Simulation summary

- YAG (Y3Al5O12) in Ia-3d, Cl on O's site: DFT-HSE06 distance between Cl and its nearest neighbor Al in the +1 charge state 2.18 Å, displacement of Cl from the lattice site in charge state +1 0.25 Å, distance between Cl and its nearest neighbor Al in the 0 charge state 2.16 Å, displacement of Cl from the lattice site in charge state 0 0.21 Å, distance between Cl and its nearest neighbor Al in the -1 charge state 2.32 Å, displacement of Cl from the lattice site in charge state -1 0.31 Å
- Al₇GaN₈ in Cm, point defect Cl_N, an ordered alloy, on the 4b site with 3 Al + 1 Ga neighbours at a mean 1.90 Å: DFT-r2SCAN distance between Cl and its nearest neighbor Al in the +2 charge state 2.26 Å, displacement of Cl from the lattice site in charge state +2 0.07 Å, distance between Cl and its nearest neighbor Al in the +1 charge state 2.25 Å, displacement of Cl from the lattice site in charge state +1 0.10 Å, distance between Cl and its nearest neighbor Al in the 0 charge state 2.24 Å, displacement of Cl from the lattice site in charge state 0 0.14 Å
- CuAu-I AlGaAs₂, point defect Clᵢ, an ordered alloy: DD-RSH-CAM distance between Cl and its nearest neighbor Al in the +1 charge state 2.20 Å, distance between Cl and its nearest neighbor Al in the -1 charge state 2.30 Å
- zinc-blende AlAs in F4̄3m, point defect Cl_As: DD-RSH-CAM distance between Cl and its nearest neighbor Al in the +2 charge state 2.58 Å, displacement of Cl from the lattice site in charge state +2 0.12 Å, distance between Cl and its nearest neighbor Al in the 0 charge state 2.33 Å, displacement of Cl from the lattice site in charge state 0 0.97 Å
- zinc-blende AlSb, point defect Cl_Sb: DFT-HSE06 distance between Cl and its nearest neighbor Al in the +2 charge state 2.42 Å, displacement of Cl from the lattice site in charge state +2 0.42 Å, distance between Cl and its nearest neighbor Al in the 0 charge state 2.39 Å, displacement of Cl from the lattice site in charge state 0 1.10 Å, distance between Cl and its nearest neighbor Al in the -2 charge state 2.18 Å, displacement of Cl from the lattice site in charge state -2 1.49 Å
- alpha-Al2O3 in R-3c, interstitial Cl: DD-RSH-CAM (remark: the guest may have taken a host atom's site; this charge state isn't settled) distance between Cl and its nearest neighbor Al in the +1 charge state 2.14 Å, distance between Cl and its nearest neighbor Al in the -1 charge state 2.18 Å
- Al₇InN₈ in Cm, point defect Cl_N, an ordered alloy, on the 2a site with 4 Al neighbours at a mean 1.94 Å: DFT-r2SCAN distance between Cl and its nearest neighbor Al in the +2 charge state 2.32 Å, displacement of Cl from the lattice site in charge state +2 0.06 Å